formula & symmetry & functional & result \\
\hline
TaAgAu₄ & P4/mmm & DFT (r2SCAN) & density of states at the Fermi level 0.44 per eV per atom \\
RbScS₂ & R3̄m & DFT (r2SCAN) & ab-plane effective electron mass 0.64 m_0; electron effective mass along [001] 0.97 m_0 \\
Bi₂Se₂S & Immm & r2SCAN+rVV10 & energy spacing of the two uppermost valence bands 0.70 eV \\
Cs₂PaI₂Br₄ & C2/m & r2SCAN+rVV10 shifted to the HSE06 gap & static index of refraction (electronic only) 1.80; high-frequency dielectric constant 3.23; index of refraction n for 589 nm light 1.83; Δn (long-wavelength limit) 0.046; birefringence at 589 nm 0.053; νd 35 \\